We ran r²SCAN on Ni2InTe (Pbcm) and found that its volume per atom is 17.4 Å^3/atom.

When a Zn_Ni⁰ center (site 1 of 2) in Ni4 O5 Zn1 (C2/m, #12) (30-atom cell) is calculated with PBEsol+DMFT (remark: not the ground state), the largest paramagnetic-state d-shell local moment at long times is 1.887 μ_B and the largest unscreened (instantaneous) d-shell local moment is 1.915 μ_B.

When Ba2 O3 Sr2 (Cmm2, #35) is calculated with r²SCAN (remark: doubtful: two programs disagree under PBEsol), the average nearest-neighbour interatomic distance is 2.469 angstrom and the mean interatomic distance between barium and its 3 nearest neighbouring atoms is 2.561 angstrom.

We ran PET-OMat-S (machine-learned potential) on a Hᵢ⁰ center in Au2 Ca1 (Imma, #74) (24-atom cell, Ca-rich) and found that its E_f is 0.32 eV.

We ran r2SCAN+D3(BJ)-ATM on C5 Ta2 W3 (P-6m2, #187) and found that its electronic density of states near the Fermi level (within about 0.4 eV) is 0.398 states/eV per atom.

We ran MACE-MPA-0+D3(BJ) (machine-learned potential) on Cd2ZnHgSe2Te2 (Cm) and found that its arithmetic mean of the Voigt and Reuss shear moduli is 12.27 GPa, its aggregate Young's modulus Y (VRH) is 33.54 GPa, its frequency of the highest optical mode at Γ in the computed cell is 202.4 cm-1, its mixing energy relative to CdZnSeTe and CdHgSeTe in the R3m structure is -2.802 meV atom⁻¹, its VRH Poisson's ratio is 0.367 and its longitudinal wave velocity of the polycrystalline aggregate is 3.080 km s⁻¹.

We ran WC on the Cu1 P1 Y1(110) surface (I4₁md, #109) (6.9 Å film) and found that its electronic density of states near the Fermi level (within about 0.2 eV) is 0.462 states/eV per atom.

When the Mo2 N3 Ti2(100) surface (I4/mmm, #139) (6.3 Å film) is calculated with HSE06 (remark: doubtful: it includes the strain energy of another functional's geometry), the specific surface energy is 1.85 J/m2.

When Al2 Ca1 Rh2 (P4/mbm, #127) is calculated with BEEF-vdW, the volume per atom is 16.6 Å^3/atom.

We ran PBEsol on Al1 Fe2 Pd8 (C2/m, #12) and found that its volume per atom is 14.0 Å^3/atom.

We ran r2SCAN+D3(BJ)-ATM on a 2D sheet of S1 Se1 Zr1 (Pmn2₁, #31) (2 layers) and found that its computed minimum vertical band gap is 1.096 eV.

When a Si_C center (site 3 of 3) in C4 O3 Ti8 (C2/m, #12) (1 in 8) is calculated with HSEsol, the electronic density of states near the Fermi level (within about 0.4 eV) is 0.329 states/eV per atom.

We ran PBEsol on Cu2 Te3 Zr1 (C2/m, #12) and found that its enthalpy of formation is -0.50 eV atom⁻¹.

We ran SCAN+rVV10 on the In4 P4 S1 Zn1(11-20) surface (R3m, #160) (6.2 Å film) and found that its electron affinity (EA) is 4.55 eV.

When an In_Pd⁰ center (next to 3 Hf, 3 In, 4 Pd and 1 Zr) in Hf1 In2 Pd4 Zr1 (P-6m2, #187) (32-atom cell, from the pure elements) is calculated with PET-OMAD-S (machine-learned potential), the E_f is 1.18 eV.

When Cu2 Ru3 Ta1 Ti4 (R3m, #160) is calculated with optPBE-vdW (remark: doubtful: it includes the strain energy of another functional's geometry), the enthalpy of formation is -0.39 eV atom⁻¹.

When Al1 Sn2 Ti5 (I4/mcm, #140) is calculated with r²SCAN, the volume per atom is 18.0 Å^3/atom.

When Ti substituting for Al in BiAlO3 (P4mm) (1 in 8) is calculated with HSE06 (remark: doubtful: it includes the strain energy of another functional's geometry), the substitution energy is 0.41 eV.

We ran mBEEF on Ga2 Pt7 Sn1 (I4/mmm, #139) and found that its electronic density of states near the Fermi level (within about 0.2 eV) is 0.338 states/eV per atom.

When Ag8In3 (C2/m) is calculated with r2SCAN+D3(BJ)-ATM+SOC (remark: doubtful: it includes the strain energy of another functional's geometry), the enthalpy of formation is -0.05 eV atom⁻¹.

When an Ir_Mg center in lithium niobate-type MgTiO₃ (1 in 8) is calculated with r2SCAN+rVV10, the net spin magnetisation per cell is 1 μ_B and the largest single-site spin moment (m_max) is 0.112 μ_B.

When Ni1 Pd1 Si1 Y2 (Cm, #8) is calculated with HSE03, the computed energy gap is 0.00 eV.

We ran PBEsol on NiSbTe (P213) and found that its enthalpy of formation is -0.26 eV atom⁻¹.

When the β-BaZrF₆(110) surface (9.5 Å film) is calculated with HSE03, the ionization potential (IP) is 9.72 eV.